| compound | system | method | remark | result |
|---|---|---|---|---|
| aqueous reaction of water with the HfO2 model cluster Hf(OH)3-OHf(OH)3 that breaks the Hf–O bond | 3 extra explicit H2O, pure water, hydrolysis reaction | r²SCAN-D4/SMD//B3LYP-D4 | this method missed its lab check; the metal has fewer neighbors than in many solids, so may react far more easily than its film; the metal may hold too few waters; ωB97M-V's barriers on metals are below measured ones; forms with a further bridge, which can be much lower, were left out | overall free-energy barrier ΔG‡ (25 °C, largest climb from the reactants or any earlier minimum) 59.6 kJ mol⁻¹; lg(k/s⁻¹) per bond from Eyring theory in pure H2O at 25 °C 2.4 |
| (010)-oriented YF3 surface | reaction Y* + 3 F* + HCl(g) → Y vacancy + YF2Cl(g) + HF(g) at a top Y atom (originally bonded to 8 F), 1.66 nm² surface cell | r²SCAN+rVV10 | this method missed its lab check on which materials etch | overall energy of reaction per atom etched 6.56 eV |
| dangling bond on an As atom bonded to two Ga and one Al, close to the interface of As-terminated GaAs(001) with Al2O3 | 1.0 Å into the GaAs from interface 2, the lower As-terminated (001) face of GaAs against Al2O3, total charge +1, reaction: among the atoms of As-H + H in a bond of the channel, a step that breaks As-Al and As-H and forms As-H and Ga-As | HSE06 + transition-state theory with a kT/h prefactor | one path at one site in one model; a more direct path may be much lower; not checked against measurements | lg(kf/s⁻¹), ZPE-corrected, at 125 °C 5.4; lg(kf/s⁻¹), ZPE-corrected, at 400 °C 8.7; log10 k_−1 (k_−1 in s⁻¹, reverse step, ZPE-corrected) at 125 °C -7.4; log10 k_−1 (k_−1 in s⁻¹, reverse step, ZPE-corrected) at 400 °C 1.1 |
| reaction SiH2F(g) + e⁻ → SiHF⁻(g) + H(g) | - | r²SCAN-D4//ωB97X-D3(BJ) | not checked against measurements | thermochemical threshold Eth(0 K) 1.76 eV |
| vacant O site in amorphous In–Ga–Zn oxide (In:Ga:Zn = 3:1:1) | mean of the samples | DFT-r2SCAN | a learned potential made the glass; not checked against measurements; the RPA puts such levels lower in energy; some of its traps are shallow in r2SCAN, and may ionise in a larger cell | energy separation EC − ET for the +2/0 transition between the lowest-energy sites of the two charge states -0.57 eV |
| peroxide defect formed by hole self-trapping (charge state +2) in amorphous In-Ga-Zn-O (In:Ga:Zn = 4:2:3) | on atoms within a few angstroms of one oxygen site at the valence band top, originally bonded to gallium at 1.83 Å and zinc at 1.89 and 1.92 Å | DFT-r2SCAN | a learned potential made the glass; not checked against measurements, and a related check on crystals missed; one site in one model; the holes would rather be in the valence band | E_CBM - E(2+/0) 1.22 eV; E(2+/0) - E_VBM -0.20 eV |
| perovskite BaTiO3 with 1 Hf for Ti in 8 formula units | stress-free, space group R3m, pseudocubic axes a ≤ b ≤ c | r²SCAN+rVV10 | not checked against measurements; the cell is polar, so this may be a frozen ferroelectric's response; includes local shifts around the defects | ionic polarization P_ion (nominal charges) 20.7 μC/cm2 |
| reaction cyclo[C(C)CCHC(CC)CHCH]* → CCHC(CC)CHCHCC* on Ru(0001) precovered with 9.8 O per nm² | surface cell area 1.02 nm² | RPBE//rev-vdW-DF2 | the layer rearranges into a higher form than its reference, and a lower one may exist | Ea from the adsorbed reactant 1.25 eV |
| an antiparallel bilayer of PtSe2 sliding from AbC AcB to AbC BaC stacking | at +2% biaxial strain, sites lettered from the bottom, anions in capitals | optB86b-vdW | not checked against measurements; sensitive to the choice of valence shells | interlayer binding energy 25.48 meV/Å²; energy barrier for interlayer sliding 33.12 meV per unit cell; barrier height per unit area along the sliding path 2.671 meV/Å²; peak interlayer shear stress τ_max 618 MPa |
| the reaction Al(MeCp)Cl* → Al(MeCp)* + Cl* on Al/Sc-terminated Al3Sc(111) | - | rev-vdW-DF2 | - | stretched Al-Cl bond length in the TS geometry (bond breaking) 2.89 angstrom; imaginary frequency of the transition state (magnitude, rigid slab) 77 cm-1; total net Bader charge of the adsorbed species in the TS geometry -0.58 e; zero-point vibrational energy correction to the forward reaction barrier 0.02 eV |
| OH-terminated α-cristobalite SiO2(101) (4.9 single silanols/nm²) | etch step (*O)2(*S)SiF + HF(g) → (*O)(*S)SiF2 + *OH (HF breaking the Si-O back bond; S in place of one of the site's O neighbours), 1.63 nm² surface cell | ωB97M-V//r²SCAN+rVV10 | r2SCAN+rVV10 missed its lab check on barriers | activation energy from the adsorbed state 1.68 eV; transition-state energy vs. reactants at infinite separation 1.04 eV; activation energy of the reverse reaction 0.94 eV |
| monoclinic (P21/c) Hf0.5Zr0.5O2 with Tb on 12.5% of the cation sites and compensating vacancies on 3.12% of the O sites | stress-free, one quasi-random Hf14Zr14Tb4O62 cell | DFT-r2SCAN | not checked against measurements | shortest lattice parameter of the pseudocubic cell 5.182 angstrom; bpc (apc ≤ bpc ≤ cpc) 5.231 angstrom; longest cell edge in the pseudocubic setting 5.340 angstrom |
| the reaction IrCp(CO)2(g) + 1/4 CH3OH(g) → Ir(s) + CpH(g) + 9/4 CO(g) | - | RPBE//rev-vdW-DF2 | this method missed its lab check, putting depositions too far uphill | reaction energy (electronic) 1.60 eV; ΔrG at 200 °C, pi = 1 bar for every gas 0.06 eV; ΔrG at 300 °C, pi = 1 bar for every gas -0.22 eV; ΔrG at 400 °C, pi = 1 bar for every gas -0.50 eV |
| single Mo atom adsorbed on Co(0001) | - | RPBE | the same calculation in r2SCAN+rVV10 missed its lab check on barriers; functionals disagree on its spin | lowest hopping diffusion barrier 0.306 eV |
| non-crystalline In–Ga–Zn oxide with [In]:[Ga]:[Zn] = 5:1:3 | O atom (bonded to 4 In; to 3 In and 1 Zn without the defect; 3.42 Å from the defect) at interstitial H (charge -1; as a hydroxyl; nearest metals Ga at 2.4 Å, In at 2.4 Å, In at 2.7 Å, Ga at 2.9 Å and In at 2.9 Å) | DFT-r2SCAN | not checked against measurements; a learned potential made the glass; the structure isn't a minimum in HSE06; metals trap two of the electrons, and in HSE06 such forms are almost never as stable as charge +1; includes a lasting rearrangement of the glass; without the cell's charged background, about 0.2 eV higher per unit of positive charge; with the core hole its sign may differ | initial-state O 1s core-level shift (CLS) from the mean O binding energy in the defect-free film 0.00 eV; O 1s binding energy shift without final-state effects, relative to the same atom in the absence of the defect -0.09 eV |
| bare NiAl(110) surface | N atom (in C6H18N3Si; bonded to 2 C and Si, and to Al of the surface; one of 2 alike) of reacted SiH(NMe2)3 (split into C6H18N3Si (on Al and Ni) and H (on Ni)), adsorbed at an areal density of 1.08/nm² | r²SCAN ΔSCF on r²SCAN+rVV10 geometries | its lab check passed, but had no case like this; other products may be lower; the hole is probably overscreened in this small cell | N 1s BE (vs. EF, one-point calibration to experiment) 399.30 eV |
| reaction 2 IrAl(s) + IrF6(g) → 2 AlF3(s) + 3 Ir(s) | - | RPBE//rev-vdW-DF2 | this method missed its lab check, putting depositions too far uphill | reaction energy (electronic) -13.09 eV; ΔrG at 200 °C, pi = 1 bar for every gas -11.91 eV; ΔrG at 300 °C, pi = 1 bar for every gas -11.68 eV; ΔrG at 400 °C, pi = 1 bar for every gas -11.46 eV |
| isolated neutral P–Ca atom pair | energies in the center-of-mass system, collision at zero impact parameter, lowest state found | scalar-relativistic CCSD(T) | not checked against measurements | internuclear separation at closest approach for E = 1 eV 2.007 angstrom; internuclear separation at closest approach for E = 3 eV 1.820 angstrom; internuclear separation at closest approach for E = 10 eV 1.526 angstrom; internuclear separation at closest approach for E = 30 eV 1.233 angstrom; internuclear separation at closest approach for E = 100 eV 0.955 angstrom; internuclear separation at closest approach for E = 300 eV 0.686 angstrom |
| otherwise bare GaAs(110) | reaction PH2* → PH* + H* (decomposition of an adsorbed fragment; the group's H moves to a surface As atom that is three or more bonds from its site, and its P atom bonds to a surface Ga atom that is two bonds from its site) at two bonded surface atoms (Ga-PH2 and As-H), 1.35 nm² surface cell | rev-vdW-DF2//r²SCAN+rVV10 | not checked against measurements | energy of reaction 1.26 eV; energy of reaction to the product, lowest-energy site found 0.46 eV |
| fluorinated α-Al2O3(0001), with 10.2 F per nm² | reaction Al(CO)2* + 3 F* → Al vacancy + AlF3(CO)2(g) at a top Al atom (originally bonded to 3 F and 3 O), in a rebuilt form of the surface, 1.37 nm² cell | HSE06-D3(BJ)//r²SCAN+rVV10 | not checked against measurements; a state may be metastable; the starting site has a lower form; the surface has many rebuilt forms, and lower ones may exist | E_des of the etch product 4.30 eV |
| gas-phase dissociative ionization e⁻ + GaMe2(NSi2H6) → GaMe(NSi2H6)⁺ + CH3 + 2 e⁻ | - | PBE0-D3(BJ)//ωB97X-D3(BJ) | not checked against measurements | thermochemical threshold Eth(0 K) 9.40 eV |
| atomic Ru adlayer on Al-terminated RuAl(100) | surface cell area 1.07 nm² | rev-vdW-DF2 | lies above a mixture of thinner and denser layers in rev-vdW-DF2 | φ (coverage 9.3 nm⁻²) 4.42 eV; adsorbate Bader charge, averaged over the adlayer, at 9.3 adsorbates/nm² -0.76 e; φ (coverage 14.9 nm⁻²) 5.07 eV; adsorbate Bader charge, averaged over the adlayer, at 14.9 adsorbates/nm² -0.66 e; φ (coverage 18.6 nm⁻²) 5.06 eV; adsorbate Bader charge, averaged over the adlayer, at 18.6 adsorbates/nm² -0.49 e |
| bare Cu(111) | reaction Ru(tmm)(CO)3 → Ru(tmm)(CO)2* + CO* (Ru(tmm)(CO)3 = tricarbonyl(trimethylenemethane)ruthenium) at a full inhibitor layer of benzotriazole (bound by benzotriazole → C6H4N3* + ½ H2; 4.7 per nm²), 1.48 nm² cell | optB88-vdW//r²SCAN+rVV10 | not checked against measurements; a surface atom is drawn up, over an unknown barrier; from a constrained structure, not a true saddle | ETS − E(separated reactants) 2.23 eV; activation barrier from the adsorbed state 2.79 eV; change in transition-state energy due to the inhibitor (inhibited − uninhibited, most favorable site on each) 2.27 eV |
| anatase TiO2 co-doped with 1 Ga and 1 Sb on Ti sites per 8 formula units | most stable configuration found, cell and ions fully relaxed, P-42m symmetry | r²SCAN+rVV10 | not checked against measurements | maximum displacement d_max of O from its ideal site 0.06 angstrom |